Calculated properties

formula & symmetry & system & theory & remark & surface formation energy [J/m²] \\
\hline
Ca6Pd2Ge & P-62m & (10-10) surface, 20.1 Å film & GGA-PBEsol & - & 0.60 \\
Ag2SnSSe2 & Cmc21, orthorhombic & (0 1 0) surface, 3.6 Å thin film & r2SCAN meta-GGA & - & 0.27 \\
Mg5Ni & P4/mmm, tetragonal & (1 1 0) surface, 8.8 Å thin film & r2SCAN meta-GGA & - & 0.94 \\
BaPtTeO6 & P312 & (11-20) surface, 7.9 Å film & r2SCAN+rVV10 & doubtful: the cells may differ in a second way, such as a distortion that only some of them made, so their differences needn't come from the stated change & 1.60 \\
MgCd2Zn2Se5 & R3m, rhombohedral & (11-20) surface, 8.3 Å thin film & DFT-LDA & doubtful: it includes the strain energy of another functional's geometry & 0.44 \\
YSc5S6 & C2/m & (010) surface, 5.5 Å film & r2SCAN meta-GGA & - & 1.09 \\
NbPt2 & I4/mmm & (110) surface, 4.8 Å film & HISS & doubtful: it includes the strain energy of another functional's geometry & 1.99 \\
LaSc2Ga2 & I4/mmm, tetragonal & (1 0 0) surface, 4.4 Å thin film & rMS-RPBEl & doubtful: it includes the strain energy of another functional's geometry & 1.10 \\